Computed values

* ThClF3 (space group Cmcm): HSE calculated band gap Eg 6.50 eV
* Li2MgGeO4 (space group P2/m): r2SCAN+rVV10 cell volume per atom 8.6 Å^3/atom